1. CaLa2N2 in Immm: r²SCAN wavelength at the reflectance minimum 560 nm, reflectance at the dip minimum 16 %
2. UPSe in P4/nmm: r²SCAN wavelength at the reflectance minimum 510 nm, reflectance at the dip minimum 29 %